DFT results

At the EAM (force field) level, trigonal intermetallic Co2PtNiCu4 in P3m1 shows an elastic constant C44 of 42.71 GPa, a Poisson's ratio (Hill average) of 0.339, a longitudinal speed of sound in a polycrystal of 4.408 km/s, a transverse speed of sound in a polycrystal of 2.176 km/s and an elastic Debye temperature of 319.4 K.